First-principles data

DFT-PBEsol run on AgCuAl (space group Imm2, orthorhombic), at 3 GPa finished: unit-cell parameter a = 3.002 Å, cell parameter along the b axis = 3.222 Å, c-axis lattice parameter = 8.598 Å, mass per unit volume = 7.923 g cm⁻³, average nearest-neighbor distance ⟨d_NN⟩ = 2.578 Å